Computed values

According to rev-vdW-DF2//r2SCAN+rVV10, HfCl4 adsorbed on a full inhibitor layer of 1,2-ethanedithiol (bound by ethanedithiol + OH* → C2H5S2* + H2O; 3.3 per nm²) on a-HfO2 with an OH site density of 6.7 sites/nm² (1.19 nm² cell) (remark: not checked against measurements; one patch of a glass that a learned potential made) has a molecular E_ads, negative for exothermic adsorption of -1.00 eV.